[r2SCAN] Ti₈C₄O₃N (space group #166): incompressibility = 251 GPa
[r2SCAN] SrPd₂Ge (space group #59): real part of the dielectric function at 633 nm = -0.27, imaginary relative permittivity (2nk) at 633 nm = 11
[r2SCAN] Ni₂Pt₃Zn₄ (space group #12): Ni 3d orbital occupancy per atom = 9.0, DOS-weighted average of E − EF over occupied Ni 3d states = -1.47 eV, Pt 5d orbital occupancy per atom = 9.3, DOS-weighted average of E − EF over occupied Pt 5d states = -3.51 eV, Zn 3d orbital occupancy per atom = 10, DOS-weighted average of E − EF over occupied Zn 3d states = -7.46 eV
[r2SCAN] Y6RhS5 (space group C2/m): L* = 67, redness (a*) = 11, CIE b* = 6, CIELAB chroma C* = 13
[r2SCAN] SrAuTeO6 (space group C2): average Bader volume of Sr = 17.9 Å3, average Bader volume of Au = 14.4 Å3, average Bader volume of Te = 8.7 Å3, average Bader volume of O = 15.2 Å3
[r2SCAN] La₂Fe₂In (space group #71): Vzz(La) = 7.30 ×10²¹ V/m², La-site field-gradient asymmetry parameter = 0.45, La quadrupolar coupling magnitude = 36.4 MHz, highest-frequency La NQR line = 7.63 MHz, Vzz(Fe) = -3.62 ×10²¹ V/m², Fe-site field-gradient asymmetry parameter = 0.61
[r2SCAN] NbCo2Ru (space group P4/mmm): Nb 4d orbital occupancy per atom = 4.3, DOS-weighted average of E − EF over occupied Nb 4d states = -3.07 eV, Co 3d orbital occupancy per atom = 7.7, DOS-weighted average of E − EF over occupied Co 3d states = -2.54 eV, Ru 4d orbital occupancy per atom = 7.4, DOS-weighted average of E − EF over occupied Ru 4d states = -2.92 eV
[r²SCAN+rVV10] SrMo₆Te₆ (space group #174): resistivity–mean free path product along the worst axis = 703 ×10⁻¹⁶ Ω m²
[r2SCAN] La₃Pt₄Zn₂ (space group #12): position of the reflectivity dip = 500 nm, reflectance at the dip = 41 %
[r²SCAN+rVV10] ZnSb2 (space group P43212): volume per atom = 30.6 A^3/atom
[r2SCAN] LaPt2Sn2 (space group P21/m): ε2^inter(3 eV) = 9.7, ε2^inter(5 eV) = 7.9
[r2SCAN] Pd₇Cu₄In (space group #2): volume per atom = 14.3 A^3/atom